Simulation summary

Calculations on Li3MnU3S8 (space group R-3m) with r2SCAN yield a μ_0M_s of 0.43 T and a Fermi-level spin polarization of 100 %.

Calculations on Pt5Rh5Co2 (space group C2/m, monoclinic) with r2SCAN yield a μ_0M_s of 0.62 T and a Fermi-level spin polarization of -4 %.

With r2SCAN, we obtain for AlAu4Ti3 (space group I4/mmm, tetragonal) a μ_0M_s of 0.19 T and a Fermi-level spin polarization of 15 %.

Calculations on ZnAuNi6N2 (space group Fm-3m, cubic) with r2SCAN yield a μ_0M_s of 0.050 T and a Fermi-level spin polarization of -31 %.

Calculations on U3Li3S8 (space group R-3m, rhombohedral) with r2SCAN yield a μ_0M_s of 0.17 T and a Fermi-level spin polarization of 100 %.

With r2SCAN+U, we obtain for TiPu3Rb2O12 (space group R-3, rhombohedral) a μ_0M_s of 0.23 T.

Calculations on Co6Nb5Ti (space group Immm, orthorhombic) with r2SCAN yield a μ_0M_s of 0.71 T and a Fermi-level spin polarization of 45 %.

Calculations on CeKGeSe4 (space group P2_1, monoclinic) with r2SCAN+rVV10 yield a μ_0M_s of 0.057 T.

With r2SCAN, we obtain for NaRu2P4O14 (space group P-1, triclinic) a μ_0M_s of 0.14 T and a Fermi-level spin polarization of -100 %.

With r2SCAN, we obtain for Yb(CO3)(OH) (space group P212121) a μ_0M_s of 0.17 T.

With r2SCAN, we obtain for In3PtTi12 (space group P4/mmm, tetragonal) a μ_0M_s of 0.67 T and a Fermi-level spin polarization of 39 %.

With r2SCAN, we obtain for Al3HfSc5 (space group P6_3/mcm, hexagonal) a μ_0M_s of 0.058 T and a Fermi-level spin polarization of 37 %.

Calculations on Pu3PbTl2O12 (space group P-1, triclinic) with r2SCAN+U yield a μ_0M_s of 0.077 T.

Calculations on NpHgPbCl6 (space group P-31c, trigonal) with r2SCAN+rVV10 yield a μ_0M_s of 0.11 T.

With r2SCAN, we obtain for Sn2ZnY3 (space group Pnma, orthorhombic) a μ_0M_s of 0.027 T and a Fermi-level spin polarization of 23 %.

With r2SCAN, we obtain for FeNbB (space group P-62m, hexagonal) a μ_0M_s of 0.13 T and a Fermi-level spin polarization of 28 %.